First-principles data

Within PBEsol, cubic Sn2AuIn (space group Fm-3m, No. 225) (remark: doubtful) is found to have an electronic density of states near the Fermi level (within about 0.2 eV) of 0.409 states/eV per atom and a mean Fermi speed of 7.740 10⁵ m/s. orthorhombic Cs2CoAsI (space group Ima2, No. 46) was studied in LDA, where its electronic density of states near the Fermi level (within about 0.2 eV) equals 0.736 states/eV per atom. WPF (space group P-6m2) was studied in r2SCAN+rVV10, where its electronic density of states near the Fermi level (within about 0.2 eV) equals 0.746 states/eV per atom. Within PBE, orthorhombic InCuO (space group Cmme, No. 67) (remark: doubtful) is found to have an electronic density of states near the Fermi level (within about 0.2 eV) of 0.080 states/eV per atom. rhombohedral Ti3Nb2N5 (space group R-3m, No. 166) was studied in LAK, where its electronic density of states near the Fermi level (within about 0.2 eV) equals 0.420 states/eV per atom. tetragonal Sr2RhO4 (space group I4/mmm, No. 139) (at 9 GPa) was studied in r2SCAN, where its electronic density of states near the Fermi level (within about 0.2 eV) equals 0.284 states/eV per atom, its DOS spin polarization near EF equals -85.61 % and its highest spin magnetic moment among all atomic sites equals 0.695 Bohr magnetons. Within PBEsol, AuBiSe2 (space group P3m1) (at 4 GPa) is found to have an electronic density of states near the Fermi level (within about 0.2 eV) of 0.351 states/eV per atom. Within r2SCAN, tetragonal Cu2TlSe2 (space group I4/mmm, No. 139) is found to have an electronic density of states near the Fermi level (within about 0.2 eV) of 0.464 states/eV per atom.